Simulation summary

* trigonal B$_3$N$_2$As (space group P3m1, no. 156), neutral antisite B on the As sublattice ($\mathrm{B_{As}}$) (site 1 of 2), 48-atom cell, from the pure elements: PET-MAD-S 1.6 (machine-learned potential) E$_{form}$ -2.64 eV
* tetragonal NbW$_2$Mo$_4$ intermetallic (space group I4mm, no. 107): N12 density of states N(E) averaged over approximately E$_F$ ± 0.2 eV 0.433 states/eV per atom
* Hf4GaC3 (space group P63/mmc), N substituting for C (site 2 of 2), 1 in 18: MACE-MPA-0 (machine-learned potential) substitution energy -1.53 eV
* Nb8Au (space group I4/mmm), (110) surface, 13.7 Å film: HSE06 density of states N(E) averaged over approximately E$_F$ ± 0.2 eV 0.847 states/eV per atom
* tetragonal AuCu$_2$In intermetallic (space group I$\bar{4}$m2, no. 119), Ag atom occupying an Au lattice site ($\mathrm{Ag_{Au}}$), 1 in 9: PET-OMat-S (machine-learned potential) substitution energy 0.40 eV
* Hf2Ti3Rh (space group R-3m), neutral Hf-on-Rh antisite, 24-atom cell: HSE03 density of states N(E) averaged over approximately E$_F$ ± 0.4 eV 0.990 states/eV per atom
* monoclinic MgY$_2$F$_8$ (magnesium yttrium fluoride) (space group C2/m, no. 12), (001) face, 12.9 Å film: HSE06 IP 9.44 eV
* MgPb3S2Se2 (space group R3m), Ge substituting for Pb (next to 6 S), 1 in 12: HSE06 (remark: doubtful: it includes the strain energy of another functional's geometry) substitution energy 0.96 eV
* cubic MgSc$_2$Ir intermetallic (space group Fm$\bar{3}$m, no. 225), (110) face, 11.7 Å film: r2SCAN surface energy σ 1.33 J/m²
* tetragonal Ir$_2$CoAl$_3$ intermetallic (space group P4/mmm, no. 123): r2SCAN density of states N(E) averaged over approximately E$_F$ ± 0.4 eV 0.193 states/eV per atom, spin polarisation of the electronic states near the Fermi level 37.00 %, largest local magnetic moment (spin contribution) 0.688 Bohr magnetons
* triclinic Hf$_4$TaSe$_{10}$ (hafnium tantalum selenide) (space group P$\bar{1}$, no. 2), La atom occupying a Hf lattice site ($\mathrm{La_{Hf}}$) (site 1 of 2), 1 in 8: PET-MAD-S 1.6 (machine-learned potential) (remark: doubtful: it includes the strain energy of another functional's geometry) substitution energy -0.21 eV
* NbPtS4 (space group P2/m): GFN1-xTB (tight binding) theoretical band gap E$_g$ 0.00 eV
* orthorhombic Ba$_5$Pd$_2$Au intermetallic (space group Fmmm, no. 69), neutral Pd vacancy defect ($\mathrm{Vac_{Pd}}$), 32-atom cell: PBEsol (remark: doubtful: it relaxed to a cell whose proportions differ from the given one's by over 8%) density of states N(E) averaged over approximately E$_F$ ± 0.4 eV 0.780 states/eV per atom
* monoclinic Sn$_2$Te$_5$ (tin telluride) (space group C2/m, no. 12), (100) face, 11.7 Å film: HISS (remark: doubtful: it includes the strain energy of another functional's geometry) surface energy σ 0.06 J/m²
* trigonal In$_2$Al$_2$AsSb$_3$ (space group P3m1, no. 156): PBEsol (remark: without LO-TO splitting) top zone-centre optical mode 341 cm^-1
* tetragonal RhPd$_2$Cu$_9$ intermetallic (space group P4/mmm, no. 123), neutral Cu vacancy defect ($\mathrm{Vac_{Cu}}$) (site 3 of 4), 48-atom cell, from the pure elements: PET-OMat-S (machine-learned potential) E$_{form}$ 1.19 eV